Calculated properties

Sr29La2O32 (I4/mmm), (105) surface | r2SCAN | surface energy per unit area: 0.91 J m-2
MgZn$_{2}$O$_{3}$ (Immm), (001) surface plane | r2SCAN | surface energy per unit area: 0.93 J m-2
ZrGa$_{2}$ (P6$_{3}$/mmc), (11$\bar{2}$0) surface plane | r2SCAN | surface energy per unit area: 1.34 J m-2
Ti10O19 (P-1), (012) surface | r2SCAN | surface energy per unit area: 1.06 J m-2
NbNi$_{4}$As$_{2}$ (P4$_{2}$/mnm), (210) surface plane, spin-restricted | r2SCAN | surface energy per unit area: 1.60 J m-2
LiTi$_{2}$N$_{3}$ (Fddd), (102) surface plane | r2SCAN | surface energy per unit area: 1.39 J m-2
Zn2Ti3O8 (P4332), (110) surface | r2SCAN | surface energy per unit area: 0.76 J m-2
Er6Cu6BeSi5 (P31m), (11-22) surface | r2SCAN | surface energy per unit area: 1.35 J m-2
La$_{2}$IrTa$_{3}$O$_{12}$ (P2$_{1}$), (110) surface plane | r2SCAN (remark: may be polar) | surface energy per unit area: 1.44 J m-2
GdGa18B5N24 (P1), (001) surface | r2SCAN | surface energy per unit area: 1.30 J m-2
ZnBeTe2 (R3m), (01-18) surface | r²SCAN+rVV10 | surface energy per unit area: 0.48 J m-2
Ge$_{3}$Si (P3m1), (11$\bar{2}$2) surface plane | r²SCAN+rVV10 | surface energy per unit area: 1.39 J m-2
NiCu$_{16}$ZnGe$_{6}$ (Pm), (101) surface plane, spin-restricted | r2SCAN | surface energy per unit area: 1.15 J m-2
BaYS2 (R-3m), (0001) surface | r2SCAN | surface energy per unit area: 0.85 J m-2
YAg$_{2}$SnTe$_{4}$ (R$\bar{3}$m), (01$\bar{1}$8) surface plane | r2SCAN | surface energy per unit area: 0.34 J m-2
Heusler Co2MnSi (Fm-3m), (111) surface | r2SCAN | surface energy per unit area: 2.81 J m-2
CrB-type YSi, (010) surface plane | r²SCAN+rVV10 | surface energy per unit area: 1.25 J m-2
RbScTe$_{2}$ (P6$_{3}$/mmc), (10$\bar{1}$1) surface plane | r²SCAN+rVV10 | surface energy per unit area: 0.49 J m-2
KCa2Au4 (I4/mmm), (001) surface | PBEsol | surface energy per unit area: 0.35 J m-2
TlGaTe$_{2}$ (I4/mcm), (301) surface plane | r²SCAN+rVV10 | surface energy per unit area: 0.37 J m-2
Cu$_{7}$BeGe (Cm), (201) surface plane | r2SCAN | surface energy per unit area: 1.49 J m-2
Cu$_{3}$TaO$_{4}$ (C2/c), (100) surface plane | r²SCAN+U+rVV10 | surface energy per unit area: 0.69 J m-2
SrLuScGa2OS6 (P312), (2-1-11) surface | r²SCAN+rVV10 | surface energy per unit area: 0.62 J m-2
Mg8Zn3GaSe12 (Cm), (100) surface | r2SCAN (remark: may be polar) | surface energy per unit area: 0.48 J m-2
In$_{2}$SiSe$_{4}$ (I222), (310) surface plane | r²SCAN+rVV10 | surface energy per unit area: 0.26 J m-2
Sc$_{2}$Co$_{3}$Si (P6$_{3}$/mmc), (20$\bar{2}$3) surface plane | r2SCAN | surface energy per unit area: 2.06 J m-2
KHf4Nb2N9 (C2), (001) surface | r2SCAN (remark: may be polar) | surface energy per unit area: 0.71 J m-2
BaAg$_{2}$SiO$_{4}$ (I222), (001) surface plane | r2SCAN | surface energy per unit area: 0.63 J m-2
B2 TiCo, (211) surface plane | r2SCAN | surface energy per unit area: 2.64 J m-2
CuGaBPO$_{6}$ (Cc), (110) surface plane | r2SCAN | surface energy per unit area: 0.64 J m-2
BaNiGaO (P4/nmm), (110) surface, no spin | r2SCAN | surface energy per unit area: 0.93 J m-2
LiGdAg2Ir2(SO4)6 (Cc), (010) surface | r2SCAN | surface energy per unit area: 0.71 J m-2